Relaxed structures from a DFT study of an ordered monolayer of the alcohol C18H38O (R-OH → RO* + H*, R = octadecyl, H* on a surface anion) on bare β-Ga2O3(010)

They can include metastable forms, forms that only their symmetry keeps from distorting, and reference structures, such as a clean host or a free molecule. Many lattices were held, and may come from another functional. Learned potentials proposed many of the starting structures, and made any amorphous part.

A slab (54 C, 24 Ga, 114 H and 39 O atoms), relaxed in rev-vdW-DF2 with the first 20 atoms held:
231
Lattice="2.8843 11.8541 0 -5.7975 0 0 0 0 54" pbc="T T F"
O -4.342 0.069 1.014
O -4.298 3.641 1.036
O -1.664 3.983 1
O -1.263 7.878 1.001
O 1.372 8.219 1.036
O 1.416 11.791 1.014
Ga -4.383 1.8 1.404
Ga -0.049 4.481 1.366
Ga -2.877 7.38 1.366
Ga 1.456 10.06 1.404
Ga -1.458 0.983 2.488
Ga -2.792 4.064 2.471
Ga -0.135 7.796 2.471
Ga -1.469 10.877 2.488
O 0.099 5.854 2.574
O -3.025 6.006 2.574
O 0.068 2.008 2.723
O -2.979 2.07 2.684
O 0.053 9.79 2.684
O -2.995 9.852 2.723
O -1.495 0.023 4.144
O -1.631 4.054 4.102
O -1.297 7.802 4.098
O 1.313 7.989 4.145
O -1.437 11.84 4.146
O -4.241 3.87 4.151
Ga -0.006 4.909 4.206
Ga -2.922 6.951 4.202
Ga -4.484 1.902 4.275
Ga 1.554 9.96 4.274
Ga -2.808 4.018 5.645
Ga -0.117 7.84 5.638
Ga -1.495 1.014 5.704
O -3.049 2.064 5.719
O -2.993 5.917 5.714
O 0.052 5.936 5.72
O 0.114 9.799 5.709
Ga -1.439 10.848 5.708
O 0.099 1.939 5.794
O -3.035 9.928 5.792
O -4.285 3.902 7.246
O -1.554 4.062 7.183
O -1.394 7.816 7.157
O 1.351 7.962 7.209
O -4.29 0.016 7.296
Ga 0.023 5.01 7.33
Ga -2.96 6.878 7.295
O 1.353 11.84 7.284
Ga -4.547 1.95 7.353
Ga 1.601 9.91 7.351
O -3.163 2.201 8.684
Ga -2.646 4.009 8.708
Ga -0.315 7.806 8.695
O 0.199 9.619 8.662
Ga -1.789 0.996 8.802
Ga -1.168 10.831 8.806
O -0.098 1.773 8.94
O -3.13 5.847 8.889
O 0.191 6.023 8.882
H -4.186 5.925 9.049
O -2.882 10.119 8.956
H -2.654 9.233 9.432
H -0.307 2.614 9.463
O -1.681 8.145 9.996
O 0.018 11.797 10.016
O -1.497 3.632 10.165
H -0.74 5.447 10.837
C -1.103 4.486 11.236
H 0.77 3.433 11.313
C -2.908 0.264 11.422
C -1.568 8.115 11.408
H -0.846 0.869 11.475
H 0.292 9.207 11.453
H -3.309 1.287 11.557
H 0.478 7.447 11.559
H 1.773 10.988 11.728
H -1.983 7.163 11.802
H -2.204 8.929 11.823
H -1.97 4.69 11.901
C -0.14 8.298 11.911
H -0.713 11.405 11.91
C -1.501 0.136 11.987
C 0.004 3.797 12.028
H -0.41 2.899 12.525
H 1.196 5.524 12.532
C 0.685 4.695 13.059
H -3.404 3.384 13.247
C -0.075 8.391 13.436
C -1.424 0.359 13.497
H -5.153 0.996 13.514
H 1.875 9.321 13.53
H -0.072 5.166 13.717
H -3.89 7.562 13.659
H -1.838 1.355 13.75
H -0.642 9.283 13.772
H -2.491 11.115 13.769
C -4.095 3.939 13.914
H -0.596 7.52 13.882
C 0.006 0.255 14.031
C 1.348 8.46 13.983
H 0.818 11.476 14.015
H -2.751 5.6 14.233
H -4.621 3.171 14.515
C -3.28 4.839 14.84
H -1.571 3.526 15.009
C 0.106 0.463 15.541
H -3.964 5.401 15.508
C 1.408 8.574 15.505
H -3.636 1.14 15.562
H -2.401 9.42 15.578
C -2.26 4.075 15.682
H -0.328 1.449 15.803
H -2.445 7.665 15.751
H 0.874 9.491 15.827
H -0.939 11.255 15.81
H -0.935 5.753 16.018
H 0.85 7.73 15.959
C -4.262 0.384 16.075
C -2.964 8.595 16.052
H 2.361 11.567 16.058
H -2.781 3.301 16.281
C -1.447 4.971 16.615
H 0.287 3.685 16.756
H -2.135 5.511 17.296
C -0.41 4.209 17.44
C -4.169 0.588 17.587
H -2.13 1.315 17.624
C -2.895 8.745 17.571
H -0.874 9.516 17.616
H 0.894 5.898 17.804
H -0.984 7.769 17.835
H 0.61 11.424 17.844
H -4.624 1.562 17.852
H -3.391 9.69 17.87
H -0.917 3.415 18.024
H -3.483 7.937 18.05
C -2.739 0.537 18.125
C -1.467 8.725 18.114
H -1.898 11.676 18.099
C 0.389 5.102 18.388
H -3.678 3.808 18.523
H -0.308 5.624 19.073
C -4.369 4.34 19.208
C -2.652 0.718 19.64
H -3.035 6.009 19.552
C -1.387 8.91 19.628
H -0.635 1.508 19.697
H 0.659 9.616 19.657
H -4.877 3.551 19.799
H -3.135 1.672 19.922
H 0.493 7.877 19.903
H -1.845 9.881 19.904
H 2.156 11.607 19.872
C -3.559 5.234 20.146
H -2.002 8.138 20.129
H -0.357 11.779 20.137
C -1.221 0.698 20.177
C 0.041 8.853 20.168
H -1.868 3.891 20.321
H -4.25 5.782 20.817
C -2.541 4.467 20.989
H -1.146 6.095 21.281
H -3.074 3.714 21.604
C -1.139 0.843 21.696
C 0.13 9.057 21.679
H 2.184 9.744 21.711
H -4.923 1.644 21.772
C -1.703 5.363 21.899
H -3.796 8.005 21.944
H -0.313 10.038 21.944
H -2.124 11.739 21.918
H -1.633 1.784 22.002
H -0.06 3.972 22.133
H -1.72 0.031 22.172
C -5.507 0.823 22.236
H -0.495 8.3 22.191
C 1.558 8.984 22.217
H -2.376 5.962 22.545
C -0.72 4.588 22.776
H 0.706 6.192 23.036
H -1.283 3.871 23.406
C 0.138 5.483 23.67
C 1.646 9.171 23.73
C -5.433 0.942 23.758
H -2.1 9.87 23.813
H -3.41 1.711 23.862
H -4.039 4.07 23.924
H -2.274 8.122 23.958
H 1.206 10.15 24.006
H -0.636 11.807 23.984
H -0.119 1.885 24.076
H -0.232 0.131 24.217
H 1.016 8.41 24.229
C -4.008 0.893 24.309
H -0.522 6.107 24.306
C -2.727 9.083 24.274
C 1.114 4.711 24.558
H -3.26 6.318 24.755
H 0.548 4.02 25.213
C -3.805 5.621 25.417
H -2.138 4.236 25.674
C -3.95 0.993 25.833
C -2.659 9.196 25.796
H -0.579 9.79 25.927
H -1.925 1.749 25.954
H -0.843 8.047 26.039
H 1.344 6.252 26.054
H -3.067 10.178 26.108
H 0.837 11.846 26.088
H -4.437 1.933 26.155
H -3.327 8.438 26.247
H -4.553 0.177 26.274
C -2.806 4.863 26.29
C -2.533 0.938 26.401
C -1.251 9.026 26.363
H -2.174 5.552 26.873
H -3.321 4.197 27.001
C -2.486 1.05 27.925
C -1.198 9.112 27.889
H 0.893 9.714 28.05
H -0.462 1.848 28.084
H -0.553 0.078 28.206
H -2.984 1.988 28.235
H 0.634 7.96 28.169
H -1.611 10.086 28.211
H -1.867 8.343 28.319
H -3.082 0.231 28.368
C 0.214 8.942 28.447
C -1.065 1.015 28.483
H 0.23 9.014 29.546
H -1.056 1.088 29.582

A slab (54 C, 24 Ga, 114 H and 39 O atoms), relaxed in rev-vdW-DF2 with the first 20 atoms held:
231
Lattice="2.8843 11.8541 0 -5.7975 0 0 0 0 54" pbc="T T F"
O -4.342 0.069 1.014
O -4.298 3.641 1.036
O -1.664 3.983 1
O -1.263 7.878 1.001
O 1.372 8.219 1.036
O 1.416 11.791 1.014
Ga -4.383 1.8 1.404
Ga -0.049 4.481 1.366
Ga -2.877 7.38 1.366
Ga 1.456 10.06 1.404
Ga -1.458 0.983 2.488
Ga -2.792 4.064 2.471
Ga -0.135 7.796 2.471
Ga -1.469 10.877 2.488
O 0.099 5.854 2.574
O -3.025 6.006 2.574
O 0.068 2.008 2.723
O -2.979 2.07 2.684
O 0.053 9.79 2.684
O -2.995 9.852 2.723
O -1.488 0.015 4.144
O -4.24 3.875 4.138
O -1.635 4.059 4.099
O -1.302 7.811 4.107
O -1.433 11.833 4.146
Ga -0.009 4.907 4.197
Ga -2.926 6.949 4.211
O 1.31 7.99 4.157
Ga -4.474 1.899 4.27
Ga 1.559 9.954 4.27
Ga -2.82 4.024 5.643
Ga -1.481 1.023 5.697
O -3.041 2.053 5.701
O -2.971 5.935 5.732
O 0.064 5.946 5.705
Ga -0.137 7.839 5.655
O 0.122 9.793 5.718
Ga -1.432 10.85 5.712
O 0.114 1.937 5.782
O -3.023 9.913 5.798
O -1.537 4.021 7.144
O -4.267 3.895 7.175
O -1.358 7.793 7.233
O -4.3 0.02 7.292
O -1.508 0.003 7.286
Ga -4.524 1.957 7.344
Ga 0.031 4.957 7.269
O 1.371 7.957 7.284
Ga 1.592 9.921 7.323
Ga -2.937 6.842 7.357
O 0.223 9.696 8.62
O -3.141 2.249 8.677
Ga -2.595 4.062 8.708
Ga -0.211 7.84 8.725
Ga -1.769 1.039 8.794
O 0.211 5.96 8.847
Ga -1.146 10.877 8.82
O -0.054 1.763 8.935
O -3.097 5.84 8.909
H 1.254 5.887 9.036
O -2.821 10.094 9.029
H -0.243 2.615 9.464
H -2.682 9.278 9.576
O -2.882 0.006 10.023
O -1.324 3.69 10.055
O -1.082 8.069 10.379
H 0.09 9.683 11.037
H -1.444 5.472 11.138
H 1.489 7.559 11.173
C -3.114 0.561 11.343
H -3.607 1.546 11.253
C -1.269 4.39 11.296
H 0.851 4.778 11.445
C -0.335 8.728 11.405
H -1.173 1.457 11.554
H 0.381 3.104 11.798
H 1.655 11.553 11.811
H -0.906 11.723 11.878
C -1.76 0.645 12.026
H -2.07 4.01 11.969
C 0.086 4.161 11.954
C 0.822 7.91 11.988
H -1.043 8.973 12.22
H 2.179 9.535 12.427
H 0.423 7.005 12.477
C 1.637 8.748 12.986
H -2.47 7.402 13.162
C -1.797 0.857 13.536
C 0.075 4.451 13.453
H 0.244 1.559 13.648
H -3.639 5.01 13.574
H -0.32 5.469 13.641
H 0.943 9.284 13.667
H -2.261 1.831 13.78
C -3.153 7.961 13.831
H -3.948 3.299 13.875
H -2.851 11.668 13.863
H -2.434 0.081 14.006
H -0.632 3.764 13.956
C -0.39 0.789 14.128
C -4.339 4.316 14.079
H -1.82 9.634 14.176
H -3.692 7.201 14.429
C -2.341 8.859 14.773
H -0.619 7.556 14.955
H -3.034 9.41 15.441
C -0.341 0.968 15.642
C -4.312 4.572 15.583
H -2.231 5.153 15.644
C -1.305 8.115 15.622
H -4.087 1.645 15.691
H 1.077 5.581 15.792
H -0.791 1.943 15.913
H 0.021 9.805 15.913
H -1.395 11.763 15.949
H -2.511 3.443 15.979
H -0.973 0.197 16.127
H 0.805 3.864 16.095
C -4.719 0.893 16.2
C -2.91 4.458 16.176
H -1.816 7.352 16.241
C -0.487 9.038 16.532
H 1.256 7.765 16.714
H -1.175 9.595 17.199
C 0.559 8.309 17.381
C -4.647 1.113 17.708
H -2.588 1.774 17.727
C -2.858 4.74 17.675
H -0.795 5.39 17.728
H 1.854 10.021 17.69
H -3.284 5.743 17.873
H -2.794 0.049 18.037
H -5.087 2.1 17.955
H -1.015 3.667 18.044
H 0.058 7.534 17.994
H -5.283 0.366 18.222
H -3.516 4.026 18.208
C -3.225 1.043 18.261
C -1.447 4.665 18.255
C 1.359 9.237 18.3
H -2.685 7.975 18.468
H 0.662 9.772 18.974
C -3.383 8.512 19.14
H -2.073 10.21 19.448
C -3.143 1.305 19.763
H -1.075 1.941 19.77
C -1.396 4.93 19.758
H 0.632 5.685 19.828
H -3.877 7.729 19.751
H -3.564 2.306 19.984
H -1.865 5.909 19.974
H -1.301 0.221 20.094
H 0.502 3.942 20.081
C -2.584 9.438 20.059
H -3.79 0.585 20.3
C -1.721 1.223 20.312
H -2.017 4.179 20.284
C 0.02 4.909 20.331
H -0.868 8.13 20.263
H -3.282 9.989 20.72
C -1.551 8.706 20.919
H -0.174 10.358 21.182
H -2.07 7.956 21.55
C -1.631 1.492 21.812
H 0.429 2.159 21.829
C 0.068 5.122 21.843
C -0.725 9.633 21.813
H -3.718 5.924 21.932
H -2.058 2.492 22.033
H -5.569 0.43 22.116
H -3.807 4.171 22.13
H -0.428 6.077 22.096
H 0.933 8.265 22.082
H -0.528 4.334 22.341
H -2.27 0.769 22.355
C -0.206 1.421 22.356
C -4.311 5.118 22.411
H -1.407 10.238 22.444
C 0.265 8.888 22.711
H 1.683 10.505 22.937
H -0.292 8.18 23.356
C 1.115 9.81 23.586
C -0.122 1.654 23.863
H -3.872 2.363 23.947
C -4.263 5.284 23.929
H -3.064 8.4 23.881
H -2.244 6.065 24.038
H -4.037 0.616 24.114
H -0.559 2.642 24.109
H -2.351 4.31 24.21
H 1.042 6.234 24.21
H 0.452 10.446 24.205
H -0.756 0.91 24.382
C -4.497 1.578 24.415
H 0.934 4.484 24.403
C -2.846 5.258 24.502
C 2.093 9.064 24.496
H -2.27 10.668 24.63
H 1.528 8.398 25.177
C -2.817 9.999 25.319
H -1.162 8.607 25.621
C -4.437 1.71 25.936
H 2.34 10.656 25.937
C -2.805 5.402 26.022
H -2.364 2.33 26.06
H -0.778 6.156 26.137
H -2.61 0.586 26.213
H -4.861 2.689 26.235
C -1.817 9.267 26.215
H -0.909 4.404 26.32
H -3.293 6.353 26.312
H -5.096 0.947 26.393
C -3.029 1.568 26.512
H -3.414 4.601 26.482
C -1.392 5.36 26.603
H -1.172 9.975 26.762
H -2.332 8.638 26.96
C -2.983 1.693 28.035
C -1.352 5.515 28.123
H -0.898 2.318 28.187
H -3.406 2.672 28.33
H 0.684 6.288 28.263
H -1.143 0.566 28.356
H 0.567 4.525 28.443
H -1.839 6.468 28.404
H -3.647 0.93 28.482
C -1.572 1.551 28.604
H -1.959 4.716 28.587
C 0.068 5.478 28.687
H -1.562 1.655 29.7
H 0.075 5.588 29.783

A slab (54 C, 24 Ga, 114 H and 39 O atoms), relaxed in rev-vdW-DF2 with the first 20 atoms held:
231
Lattice="2.8843 11.8541 0 -5.7975 0 0 0 0 54" pbc="T T F"
O -4.342 0.069 1.014
O -4.298 3.641 1.036
O -1.664 3.983 1
O -1.263 7.878 1.001
O 1.372 8.219 1.036
O 1.416 11.791 1.014
Ga -4.383 1.8 1.404
Ga -0.049 4.481 1.366
Ga -2.877 7.38 1.366
Ga 1.456 10.06 1.404
Ga -1.458 0.983 2.488
Ga -2.792 4.064 2.471
Ga -0.135 7.796 2.471
Ga -1.469 10.877 2.488
O 0.099 5.854 2.574
O -3.025 6.006 2.574
O 0.068 2.008 2.723
O -2.979 2.07 2.684
O 0.053 9.79 2.684
O -2.995 9.852 2.723
O -4.202 3.872 4.117
O -1.602 4.071 4.078
O -1.301 7.806 4.102
O -1.482 0.036 4.175
Ga -4.445 1.878 4.212
Ga 0.031 4.904 4.187
Ga -2.925 6.953 4.221
O 1.31 7.988 4.168
O -1.43 11.812 4.151
Ga 1.535 9.967 4.291
O -2.953 2.056 5.639
Ga -2.765 4.056 5.603
O 0.167 1.967 5.741
O 0.081 5.928 5.702
Ga -0.14 7.831 5.653
O 0.1 9.779 5.718
Ga -1.465 10.793 5.717
Ga -1.395 0.981 5.788
O -2.973 5.944 5.754
O -3.109 9.971 5.846
Ga -4.258 1.9 7.089
O -4.215 3.876 7.132
O -1.495 3.946 7.133
O -4.308 0.02 7.234
O -1.374 7.742 7.182
Ga 0.057 4.925 7.25
Ga -2.958 6.825 7.418
O 1.35 7.973 7.374
O -1.461 0.158 7.47
Ga 1.543 10.007 7.45
Ga -2.632 3.914 8.641
O 0.03 9.804 8.606
O -3.273 2.127 8.683
Ga -0.241 7.92 8.671
O 0.198 5.957 8.823
O -3.047 5.699 8.927
O -2.864 9.903 8.883
Ga -1.372 11.082 8.925
H 1.202 5.846 9.06
Ga -1.68 1.099 9.167
H -2.623 9.063 9.363
O 0.123 0.554 9.722
O -1.365 2.982 9.902
H 0.712 3.232 9.934
O -2.97 0.067 10.211
H -5.158 1.264 10.152
O -1.345 8.066 10.178
C -0.179 3.492 10.545
H -0.247 4.589 10.551
H 1.324 10.559 10.951
H -1.655 6.237 11.139
C 0.343 10.981 11.234
H -0.375 10.143 11.258
H 0.763 6.58 11.427
C -1.302 7.267 11.354
H -3.632 2.725 11.937
H 0.519 8.26 11.922
H -0.144 1.89 12.013
C 0.012 2.985 11.968
C 0.089 7.245 12.003
H -2.025 7.711 12.069
H -4.149 4.377 12.296
H -1.828 0.719 12.473
C -4.385 3.313 12.497
H -0.759 3.438 12.615
C 0.423 11.673 12.579
H -3.464 0.172 12.887
H 1.879 10.202 13.165
C 0.084 6.837 13.481
H -0.337 5.818 13.598
C 1.032 10.746 13.631
H -3.666 6.14 13.658
H -3.862 7.878 13.88
H 0.301 9.972 13.934
C -4.254 3.041 13.998
H -0.601 7.511 14.034
H -2.169 2.48 14.056
C 1.475 6.9 14.122
H -4.598 2.009 14.211
H -2.451 4.213 14.267
H -0.673 0.46 14.506
C -2.837 3.212 14.545
H 0.851 3.707 14.547
C 1.568 11.482 14.855
H -2.729 9.966 15.142
H -2.145 0.097 15.42
C 1.479 6.721 15.643
H -2.293 5.976 15.813
C 2.393 10.581 15.77
H 1.002 5.756 15.908
H -2.429 7.729 15.954
H -0.689 2.372 16.109
C -2.748 3.038 16.062
H 0.844 7.504 16.104
H -4.808 0.224 16.217
H -3.178 2.055 16.341
H -0.887 4.114 16.327
C -2.914 6.78 16.252
H 1.735 9.864 16.301
C -1.322 3.132 16.605
H -3.385 3.793 16.559
C -2.554 11.354 16.772
H -1.08 9.787 16.94
H -0.29 0.108 17.432
C -1.656 10.454 17.614
C -2.887 6.661 17.778
H -2.919 0.005 17.855
H -0.879 5.865 17.911
C -1.236 2.951 18.121
H -3.396 5.726 18.085
H -0.966 7.62 18.068
H -4.983 2.256 18.169
H -3.484 7.484 18.222
H -2.28 9.786 18.241
H -1.684 1.976 18.397
H 0.64 3.998 18.393
C -1.473 6.682 18.364
C -0.682 11.228 18.497
H -1.861 3.716 18.62
C 0.19 3.022 18.667
H 0.728 9.603 18.722
H -4.13 0.077 19.142
C 0.19 10.328 19.367
H 1.869 11.677 19.543
C -1.431 6.546 19.888
H 0.586 5.763 19.982
H -0.459 9.721 20.03
C 0.267 2.838 20.183
H -1.937 5.605 20.186
H 0.484 7.511 20.192
C 1.202 11.098 20.211
H -3.488 2.117 20.255
H -2.024 7.361 20.349
H -0.192 1.868 20.457
H -3.643 3.863 20.456
C -0.013 6.56 20.464
H -3.233 9.443 20.497
C -4.107 2.897 20.739
H -0.353 3.61 20.678
H 0.669 11.848 20.83
C 2.044 10.203 21.115
H -2.065 11.548 21.266
H 1.376 9.636 21.792
C -2.727 10.973 21.943
C 0.036 6.38 21.982
H -3.715 5.672 22.064
H -1.339 9.336 22.212
C -4.042 2.731 22.258
H -0.433 5.412 22.252
H -3.886 7.411 22.305
H -2.016 1.967 22.356
H -4.519 1.775 22.542
H -2.134 3.721 22.515
H -0.588 7.157 22.467
C 1.452 6.436 22.559
H 2.547 11.726 22.566
H -4.649 3.522 22.737
C -2.62 2.772 22.819
C -1.875 10.076 22.839
H -0.213 11.453 23.03
H -2.538 9.487 23.502
C -0.866 10.846 23.69
H 0.551 9.231 23.922
C 1.502 6.235 24.074
H -2.226 5.593 24.186
C -2.563 2.642 24.342
H 1.073 5.246 24.329
H -1.409 11.571 24.328
H -2.457 7.329 24.388
H -0.537 1.887 24.451
H -3.042 1.693 24.647
H -0.662 3.644 24.582
H 0.845 6.979 24.565
C 0 9.943 24.567
C -2.887 6.344 24.659
H -3.17 3.445 24.799
H 1.634 11.347 24.808
C -1.143 2.698 24.903
H -0.654 9.324 25.211
C 0.995 10.703 25.444
H -3.378 9.091 25.604
H 0.442 11.39 26.115
C -2.85 6.181 26.178
H -0.746 5.684 26.347
C 1.88 9.778 26.281
C -1.072 2.592 26.427
H -3.211 5.169 26.449
H -4.837 1.86 26.497
H -1.099 7.409 26.495
H 0.819 3.613 26.629
H -3.567 6.886 26.638
H -2.253 11.164 26.558
H -1.541 1.643 26.754
C -1.465 6.404 26.785
H -1.675 3.401 26.881
H 1.235 9.137 26.912
C 0.359 2.663 26.962
C -2.915 10.521 27.163
H -2.277 9.821 27.728
H 2.369 11.169 27.891
C -1.442 6.284 28.309
C 0.447 2.557 28.483
H 0.679 5.803 28.501
H -1.808 5.281 28.6
H -2.163 7.004 28.74
H 0.31 7.534 28.663
H 0.027 1.602 28.839
H -4.307 2.615 28.833
C -0.054 6.521 28.904
H -0.115 3.369 28.972
H -0.057 6.419 30

A slab (54 C, 24 Ga, 114 H and 39 O atoms), relaxed in rev-vdW-DF2 with the first 20 atoms held:
231
Lattice="2.8843 11.8541 0 -5.7975 0 0 0 0 54" pbc="T T F"
O -4.342 0.069 1.014
O -4.298 3.641 1.036
O -1.664 3.983 1
O -1.263 7.878 1.001
O 1.372 8.219 1.036
O 1.416 11.791 1.014
Ga -4.383 1.8 1.404
Ga -0.049 4.481 1.366
Ga -2.877 7.38 1.366
Ga 1.456 10.06 1.404
Ga -1.458 0.983 2.488
Ga -2.792 4.064 2.471
Ga -0.135 7.796 2.471
Ga -1.469 10.877 2.488
O 0.099 5.854 2.574
O -3.025 6.006 2.574
O 0.068 2.008 2.723
O -2.979 2.07 2.684
O 0.053 9.79 2.684
O -2.995 9.852 2.723
O -4.216 3.874 4.119
O -1.604 4.055 4.068
O -1.29 7.807 4.122
O -1.434 11.817 4.144
O -1.491 0.032 4.173
Ga 0.018 4.909 4.185
Ga -2.922 6.961 4.219
O 1.307 7.99 4.164
Ga -4.469 1.878 4.257
Ga 1.542 9.965 4.27
Ga -2.789 4.038 5.563
O -3.025 2.049 5.699
O 0.082 5.92 5.702
Ga -0.126 7.822 5.684
O 0.105 9.794 5.73
Ga -1.468 10.827 5.71
Ga -1.454 1.016 5.764
O 0.141 1.942 5.766
O -2.951 5.953 5.755
O -3.076 9.922 5.807
O -4.227 3.881 7.11
O -1.513 3.973 7.09
Ga -4.425 1.892 7.286
Ga 0.034 4.922 7.251
O -1.322 7.761 7.27
O 1.301 7.936 7.302
Ga 1.494 9.978 7.332
O -1.406 11.833 7.279
O -1.477 0.09 7.413
Ga -2.942 6.906 7.389
Ga -2.804 4.058 8.436
O -2.995 2.261 8.735
O -2.927 9.751 8.749
O 0.143 9.778 8.678
O 0.148 2.048 8.819
Ga -0.15 7.849 8.769
Ga -1.347 10.811 8.849
O -3.037 5.796 8.908
O 0.172 5.846 8.857
Ga -1.527 1.129 8.992
H 1.163 5.79 9.105
H -5.124 1.616 9.559
H -3.397 9.767 9.612
O -4.456 0.063 10.261
O -0.526 8.033 10.539
O -1.499 0.794 10.79
H -0.928 2.809 11.077
H -1.841 5.493 11.162
H -2.386 9.399 11.326
H 0.41 6.358 11.403
C -1.582 2.028 11.527
H -2.625 2.416 11.498
C -0.414 7.078 11.587
C -1.464 11.339 11.578
H -2.559 7.004 11.729
H 2.265 10.76 11.655
H -0.463 10.885 11.694
C -1.707 6.317 11.885
C -2.552 10.321 11.915
H -4.411 0.331 12.279
H -0.132 7.653 12.492
H -0.153 1.395 13.021
C -1.167 1.831 12.985
H -3.102 4.135 13.109
H -3.708 8.135 13.225
C -1.714 5.796 13.321
H 0.68 11.825 13.275
C -2.535 9.948 13.402
H -1.096 2.831 13.453
H -0.834 5.14 13.483
H -3.867 5.675 13.518
H 1.137 9.585 13.55
H -3.167 1.409 13.616
H -1.586 9.432 13.648
C -2.161 0.966 13.75
C -2.981 5.045 13.729
C 2.081 9.069 13.817
H -1.575 6.653 14.01
H -2.545 10.873 14.011
H -4.254 2.927 15.111
H 0.82 6.959 15.149
C -1.927 0.783 15.247
C -2.963 4.667 15.211
C 2.065 8.726 15.308
H -0.211 10.826 15.303
H -0.951 0.291 15.43
H -2.045 4.085 15.426
H 0.693 4.44 15.452
H -0.076 8.448 15.466
H -4.022 0.441 15.605
H -2.806 8.176 15.569
C -4.18 3.874 15.683
C 0.85 7.899 15.732
H -1.879 1.766 15.754
H -2.877 5.592 15.815
C -0.175 11.795 15.837
H 2.094 9.662 15.9
H 0.431 1.79 17.13
H -0.432 5.813 17.077
C -4.133 3.567 17.18
C 0.827 7.571 17.226
H -1.332 9.744 17.235
C -0.117 11.529 17.338
H -3.195 3.024 17.412
H -0.466 3.282 17.433
H -1.317 7.31 17.39
H -4.049 7.016 17.492
H -2.247 11.226 17.527
H 0.825 11.003 17.591
C 0.475 2.75 17.68
H -4.077 4.518 17.745
C -0.394 6.756 17.656
H 0.864 8.512 17.809
C -1.312 10.696 17.801
H -2.976 0.633 17.891
H -1.661 4.673 19.021
H -0.693 0.682 19.12
H -2.56 8.619 19.142
C 0.516 2.472 19.182
C -0.41 6.437 19.152
H -2.552 6.168 19.328
C -1.33 10.393 19.296
H -4.337 1.947 19.433
H -1.611 2.163 19.409
H 0.515 5.887 19.417
H 2.328 10.106 19.437
C -1.625 5.62 19.593
H -0.402 9.855 19.576
C -0.668 1.641 19.671
H 0.549 3.431 19.734
H -0.374 7.382 19.729
C -2.543 9.565 19.718
H -1.314 11.342 19.868
H -2.866 3.536 20.975
C -1.633 5.312 21.09
H -3.81 7.48 21.059
H 1.02 11.426 21.075
C -0.651 1.361 21.172
C -2.575 9.252 21.212
H -3.77 5.025 21.275
H -5.509 0.836 21.437
H -2.783 1.053 21.366
H -0.701 4.773 21.357
H 1.083 8.968 21.358
C -2.838 4.487 21.541
H -1.649 8.711 21.492
C -1.845 0.527 21.635
C 2.009 8.426 21.634
H -0.63 2.318 21.728
H -1.603 6.261 21.661
H -2.557 10.198 21.787
H -4.065 2.406 22.946
C -2.837 4.189 23.04
H 0.743 6.347 22.992
H -0.193 10.312 23.022
C -1.845 0.234 23.135
C -3.812 8.115 23.129
H 0.825 3.894 23.242
H -1.902 3.655 23.306
H -0.155 7.839 23.29
H -1.097 11.8 23.321
H -2.886 7.571 23.403
H 1.972 11.554 23.404
C -4.036 3.362 23.505
H -2.81 5.141 23.603
C 0.772 7.295 23.563
C -0.164 11.263 23.588
H -1.82 1.187 23.697
H 2.012 9.062 23.702
H -5.263 1.303 24.948
H -0.488 5.225 24.929
C -4.021 3.077 25.006
H -1.424 9.203 24.973
C 0.756 6.989 25.06
C -0.167 10.962 25.086
H -0.357 2.8 25.24
H -1.383 6.719 25.22
H -3.086 2.542 25.265
H -4.116 6.443 25.33
H 0.76 10.415 25.349
H -2.306 10.702 25.286
C -5.219 2.264 25.495
C -0.459 6.174 25.498
C -1.379 10.151 25.543
H -3.982 4.035 25.558
H 0.788 7.938 25.628
H -3.011 0.059 25.651
H -1.734 4.112 26.825
H -2.676 8.09 26.924
H -0.693 0.24 26.968
C -5.188 1.99 27
C -0.49 5.867 26.996
C -1.377 9.84 27.041
H -2.63 5.604 27.116
H -4.264 1.435 27.248
H -1.541 1.766 27.301
H 0.43 5.318 27.278
H -0.455 9.282 27.293
H 2.266 9.602 27.297
C -1.716 5.051 27.407
C -0.609 1.207 27.49
H 0.679 2.951 27.543
C -2.601 9.038 27.482
H -0.467 6.813 27.569
H -1.325 10.786 27.611
H -0.556 1.002 28.571
H -2.566 8.794 28.556
C -1.767 4.734 28.9
H -2.659 4.141 29.157
H -0.881 4.159 29.215
H -1.793 5.659 29.5
